* α-cristobalite SiO2(101) with 4.9 single silanols per nm², band of the Hf-N stretch of N bonded to two C and Hf (mixed with the skeletal bend at N bonded to two C and Hf; the lower in wavenumber of 2 such; one mode per cell) at the reacting site after the step O-H* + HfCp(NMe2)3 → O-Hf(C5H5)(NMe2)2* + HNMe2, 1.6 nm² cell: PBEsol (remark: such values missed their lab check in r2SCAN+rVV10; the product may have lower forms) harmonic wavenumber 462 cm-1